Computed values

one Sr atom on free-standing monolayer GaSe with one Se vacancy in the upper face, where it lands from above; r2SCAN+rVV10; Bader partial charge of strontium 1.51 e; m_Hirshfeld(Sr) 0.00 Bohr magnetons; total spin magnetic moment 0.0 Bohr magnetons; nearest-neighbor Sr–Se distance 2.85 angstrom; nearest-neighbor Sr–Ga distance 3.05 angstrom